formula & symmetry & system & method & remark & result \\
\hline
amorphous In-Ga oxide (In:Ga = 1:1) & - & O atom (bonded to 2 In and 1 Ga at 1.85 to 2.13 Å) (the lower in coupling of 2 such), defect-free, quenched sample 8 & HSE06 on r2SCAN geometries & such values missed their lab check; a learned potential made the glass & oxygen-17 quadrupolar coupling C_Q 5.07 MHz \\
clean monoclinic ZrO2(-111) surface & - & C atom (bonded to 3 H and C; 1.9 Å above the adsorbate-free surface's top heavy atom; one of 2 alike) of intact adsorbed AlEt3, surface concentration Γ = 0.75 nm⁻² & r2SCAN+rVV10 & - & minimum C–H bond length 1.09 Å; maximum C–H bond length 1.10 Å; bond distance R(C–C) 1.54 Å \\
monoclinic HfO2 & P21/c, #14 & defect pair of copper in an interstitial position and a lanthanum-for-hafnium substitution, charge state -2 & r²SCAN & such values missed their lab check & defect-induced change in the 1s binding energy of one oxygen atom 1.7 Å from the center of the defect (initial-state model, relative to the perfect crystal) -0.46 eV; defect-induced change in the 1s binding energy of one oxygen atom 2.0 Å from the center of the defect (initial-state model, relative to the perfect crystal) -0.47 eV; initial-state O 1s BE shift vs. pristine bulk (one atom at 2.4 Å from the defect center, lower-valued of 2 distinct environments there) -0.68 eV; O 1s BE shift vs. defect-free bulk in the initial-state approximation (single atom 2.4 Å from the defect centre, higher-valued of 2 environments at this distance) -0.56 eV; defect-induced change in the 1s binding energy of one oxygen atom 2.5 Å from the center of the defect (initial-state model, relative to the perfect crystal) 0.33 eV; defect-induced change in the 1s binding energy of one oxygen atom 3.2 Å from the center of the defect (initial-state model, relative to the perfect crystal) -0.80 eV \\
the reaction Co(acac)3* → Co(acac)2* + acac* on Si-terminated CoSi2(111) precovered with 2.0 acac per nm² & - & 1.49 nm² cell, acac: acetylacetonate & harmonic transition-state theory on r2SCAN+rVV10//rev-vdW-DF2 & the same calculation in rev-vdW-DF2 missed its lab check on clean surfaces' barriers; the surface itself rearranges; a lower path may have been missed; DFT didn't follow the whole path; may be too fast, as any rise to the separated fragments isn't counted & log₁₀ of the forward rate constant kf (s⁻¹) at 200 °C -5.8; log₁₀ of the forward rate constant kf (s⁻¹) at 300 °C -3.0; log₁₀ of the forward rate constant kf (s⁻¹) at 400 °C -1.1; base-10 logarithm of the reaction probability per incident gas molecule at 300 °C, if not blocked by the layer -13.8 \\